Simulation summary

| Formula | Space group | Method | Result |
|---|---|---|---|
| orthorhombic SrAg2F6 | Cmcm | r²SCAN | elastic constant C44 7.2 GPa; elastic constant C55 6.0 GPa; elastic constant C66 16.1 GPa |
| trigonal Y6ZnGe2S14 | P3 | r²SCAN | elastic constant C15 -1.5 GPa |
| triclinic BaAgW2O8 | P-1 | r²SCAN | elastic constant C45 3.6 GPa; elastic constant C46 -12.7 GPa; elastic constant C56 11.0 GPa |
| C12H12N2O2S | P-1 | r2SCAN+rVV10 | elastic constant C45 3.8 GPa; elastic constant C46 3.4 GPa; elastic constant C56 0.9 GPa |
| Co3PdSb12 | R-3 | r²SCAN | elastic constant C11 155 GPa; elastic constant C12 50.8 GPa; elastic constant C13 55.3 GPa; elastic constant C33 147 GPa; elastic constant C44 60.6 GPa; elastic constant C14 -8.7 GPa |
| orthorhombic Ba4Ag3Zn | Pmm2 | r²SCAN | elastic constant C11 32.0 GPa; elastic constant C12 20.6 GPa; elastic constant C13 14.2 GPa; elastic constant C22 34.7 GPa; elastic constant C23 20.5 GPa; elastic constant C33 24.6 GPa |
| FeCu3Al6 | P3m1 | r²SCAN | elastic constant C11 223 GPa; elastic constant C12 72.1 GPa; elastic constant C13 42.7 GPa; elastic constant C33 283 GPa; elastic constant C44 78.5 GPa; elastic constant C14 7.8 GPa |
| triclinic ZnGaAlTe3Se | P1 | r2SCAN+rVV10 | elastic constant C45 -0.3 GPa; elastic constant C46 -0.2 GPa; elastic constant C56 0.6 GPa |
| Sc4Te5Se | C2/m | r2SCAN+rVV10 | elastic constant C11 95.9 GPa; elastic constant C12 20.8 GPa; elastic constant C13 22.0 GPa; elastic constant C22 79.7 GPa; elastic constant C23 27.5 GPa; elastic constant C33 65.6 GPa |
| triclinic Na6GaP3 | P-1 | r²SCAN | elastic constant C45 0.2 GPa; elastic constant C46 -2.6 GPa; elastic constant C56 0.0 GPa |
| γ-CaP2O6 | - | r²SCAN | elastic constant C46 -0.5 GPa |
| monoclinic Y8IrZn2 | C2/m | r²SCAN | elastic constant C11 91.4 GPa; elastic constant C12 36.1 GPa; elastic constant C13 42.9 GPa; elastic constant C22 85.9 GPa; elastic constant C23 37.0 GPa; elastic constant C33 92.0 GPa |
| trigonal Ta2VO6 | P-31m | r2SCAN+U | elastic constant C11 334 GPa; elastic constant C12 158 GPa; elastic constant C13 70.7 GPa; elastic constant C33 150 GPa; elastic constant C44 70.1 GPa; elastic constant C15 -11.6 GPa |
| orthorhombic CrIr2Al8 | Immm | r²SCAN | elastic constant C11 310 GPa; elastic constant C12 72.6 GPa; elastic constant C13 107 GPa; elastic constant C22 250 GPa; elastic constant C23 88.4 GPa; elastic constant C33 221 GPa |
| orthorhombic Mg6IrCu5 | Cmmm | r²SCAN | elastic constant C11 169 GPa; elastic constant C12 16.9 GPa; elastic constant C13 77.4 GPa; elastic constant C22 162 GPa; elastic constant C23 76.8 GPa; elastic constant C33 107 GPa |
| monoclinic ScSbO4 | P2_1/c | r²SCAN | elastic constant C46 -45.0 GPa |
| tetragonal TiNbMnRh | P4mm | r²SCAN | elastic constant C11 278 GPa; elastic constant C12 85.1 GPa; elastic constant C13 113 GPa; elastic constant C33 202 GPa; elastic constant C44 101 GPa; elastic constant C66 52.1 GPa |
| Ba4Bi2N | I4/mmm | r2SCAN+rVV10 | elastic constant C11 55.2 GPa; elastic constant C12 31.0 GPa; elastic constant C13 21.0 GPa; elastic constant C33 61.1 GPa; elastic constant C44 15.2 GPa; elastic constant C66 23.6 GPa |
| triclinic Bi3TaO7 | P-1 | r²SCAN | elastic constant C11 156 GPa; elastic constant C12 39.1 GPa; elastic constant C13 49.6 GPa; elastic constant C22 119 GPa; elastic constant C23 69.1 GPa; elastic constant C33 224 GPa |
| tetragonal Cu2RuO5 | P4mm | r2SCAN+rVV10 | elastic constant C11 184 GPa; elastic constant C12 54.2 GPa; elastic constant C13 4.3 GPa; elastic constant C33 17.7 GPa; elastic constant C44 0.4 GPa; elastic constant C66 41.2 GPa |
| monoclinic Ba6Pd2As | C2/m | r2SCAN+rVV10 | elastic constant C11 17.3 GPa; elastic constant C12 8.0 GPa; elastic constant C13 9.9 GPa; elastic constant C22 29.1 GPa; elastic constant C23 6.8 GPa; elastic constant C33 23.0 GPa |
| In2S3 | P61 | r2SCAN+rVV10 | elastic constant C11 46.6 GPa; elastic constant C12 23.7 GPa; elastic constant C13 18.3 GPa; elastic constant C33 43.5 GPa; elastic constant C44 17.1 GPa |
| trigonal CaMg2S3 | P-3m1 | r²SCAN | elastic constant C11 135 GPa; elastic constant C12 41.7 GPa; elastic constant C13 39.8 GPa; elastic constant C33 141 GPa; elastic constant C44 50.2 GPa; elastic constant C14 -0.6 GPa |
| MnSn3Te4 | Cmmm | r2SCAN+rVV10 | elastic constant C44 16.5 GPa; elastic constant C55 53.9 GPa; elastic constant C66 16.7 GPa |